Compound & Space group & Case & Functional & Remark & Result \\
\hline
CaGdPTe & R3m & - & AM05+U & - & magnetic moment 1.75 μB per atom \\
Hf$_{5}$C$_{4}$O & R$\bar{3}$m & uniaxial strain ∥ [11$\bar{2}$0]: -3% & r²SCAN+D3(BJ)-ATM+SOC & - & theoretical band gap 0.00 eV \\
Mn$_{6}$Fe$_{3}$Co$_{2}$Ni & Cm & - & HSE06 & - & volume 10.0 Å³ per atom \\
MgZnS2 & P-4m2 & +1.5% biaxial strain in the (001) plane, other dimensions held & HSE06 & - & theoretical band gap 3.61 eV \\
Hf$_{2}$NbB$_{4}$ & Immm & - & TPSS & doubtful: it includes the strain energy of another functional's geometry & formation energy -0.86 eV per atom \\
HfCo$_{5}$ & F$\bar{4}$3m & - & PBEsol & - & lowest optical phonon at the zone centre (negative if imaginary) 124.1 cm⁻¹ \\
Nb$_{3}$Cu & Pm$\bar{3}$n & - & r²SCAN-L & - & volume 16.7 Å³ per atom \\
MnCo$_{2}$Ni$_{9}$ & P4/mmm & - & TM & - & density of states within about 0.4 eV of the Fermi level 1.061 states/eV per atom; spin polarisation near the Fermi level -61.73 %; largest spin moment on one atom 3.339 μB \\
K$_{6}$AsBi & P$\bar{6}$m2 & under biaxial strain of -1% in the (10$\bar{1}$0) plane & WC & doubtful: the gap is so narrow that the bands may be crossed or inverted & theoretical band gap 0.12 eV \\
Au$_{6}$Si$_{2}$O$_{7}$ & C2/m & - & r2SCAN & - & formation energy -0.95 eV per atom \\
Zr$_{3}$V$_{3}$Ir$_{2}$ & Pmm2 & - & LDA & - & density of states within about 0.2 eV of the Fermi level 0.982 states/eV per atom \\
C$_{8}$H$_{4}$Cr$_{2}$Te$_{8}$P$_{2}$ & Cmce & - & r²SCAN+rVV10 & - & density 4.276 g/cm³; mean distance to the nearest neighbour 1.637 Å; lattice constant a 18.02 Å; lattice constant b 9.356 Å; lattice constant c 11.86 Å; mean distance from the Te site to its first shell of neighbours 2.053 Å \\
C$_{7}$H$_{8}$S & P2$_{1}$ & - & optB86b-vdW & - & theoretical band gap 3.49 eV \\
TiPdNiAl & P$\bar{6}$m2 & under biaxial strain of -1% in the (10$\bar{1}$0) plane & PET-OMat-S (machine-learned potential) & - & volume 14.6 Å³ per atom \\
NbWPtCu & Pmm2 & 4 GPa & HSE06 & - & theoretical band gap 0.00 eV \\
MoRh$_{3}$Co$_{2}$ & P$\bar{6}$m2 & - & PET-OMat-S (machine-learned potential) & - & shear modulus (Hill average) 102.7 GPa; Young's modulus (Hill average) 261.7 GPa; elastic constant C11 332.1 GPa; elastic constant C12 132.6 GPa; elastic constant C13 112.4 GPa; elastic constant C33 358.3 GPa \\
Mg$_{2}$PbSe$_{2}$Te & Cmc2$_{1}$ & in the Mg$_{2}$CdSe$_{2}$Te lattice & HSE06 & - & mean distance to the nearest neighbour 2.590 Å; mean distance from the Pb site to its 4 nearest neighbours 2.997 Å \\
Cu$_{2}$CoAlO$_{4}$ & P$\bar{3}$m1 & - & r2SCAN & - & theoretical smallest direct gap 1.910 eV \\
Ag$_{3}$AuCd$_{2}$O$_{8}$ & P$\bar{1}$ & - & DD-r²SCANH & - & theoretical band gap 1.96 eV \\
Sc6RuTe2 & P-62m & -1.5% uniaxial strain along [1-100] & PBEsol & - & volume 21.3 Å³ per atom \\
Mn$_{2}$Au$_{3}$Al & P4mm & - & mBEEF & - & density of states within about 0.2 eV of the Fermi level 0.274 states/eV per atom; spin polarisation near the Fermi level -8.99 %; largest spin moment on one atom 4.184 μB \\
TiIr$_{2}$Ga & I4/mmm & - & PET-OMat-S (machine-learned potential) & - & formation energy -0.77 eV per atom \\
CdSn2S3 & I4/mmm & I4/mmm order & r2SCAN & - & density of states within about 0.4 eV of the Fermi level 0.061 states/eV per atom \\
CaRh$_{3}$Ge$_{2}$ & P6/mmm & under uniaxial strain of -3% in the [0001] direction, other dimensions fixed & OFR2 & doubtful: the k-mesh, or the interpolation on it, may be too coarse & density of states within about 0.2 eV of the Fermi level 0.298 states/eV per atom \\
GeAsS$_{3}$ & C2/m & in the SiAsS$_{3}$ lattice & rev-vdW-DF2 & - & hole mass (harmonic mean over directions) 1.085 m_e; median energy of the optical transitions 3.731 eV \\
MgFe$_{4}$Ga$_{3}$ & R$\bar{3}$m & 8 GPa & optPBE-vdW & - & density of states within about 0.2 eV of the Fermi level 1.116 states/eV per atom; spin polarisation near the Fermi level -63.80 %; largest spin moment on one atom 1.425 μB \\
Cu2TeBr6 & R-3 & - & rev-vdW-DF2 & - & bulk modulus 17 GPa \\
Sr2CaGa2P4 & P1 & - & PBEsol & - & theoretical smallest direct gap 1.045 eV \\
ScS$_{2}$ & C2/m & - & r2SCAN & - & bulk modulus 84 GPa \\
ordered LaPt$_{2}$Ga$_{0.5}$Al$_{1.5}$ & P$\bar{4}$m2 & - & mBEEF & - & volume 19.1 Å³ per atom \\
CaLa$_{2}$ZrO$_{6}$ & R3 & in the CaY$_{2}$ZrO$_{6}$ lattice & HSE06 & - & theoretical smallest direct gap 6.312 eV \\
Mn$_{3}$FeAl$_{4}$ & P4/mmm & - & PBEsol & - & lowest optical phonon at the zone centre (negative if imaginary) 128.6 cm⁻¹ \\